When BaSrCdAs2 (space group Cmc21) is calculated with r2SCAN+rVV10, the electron mass (along c) is 0.15 m_e, the electron mass (along b) is 0.17 m_e and the electron mass (along a) is 0.22 m_e.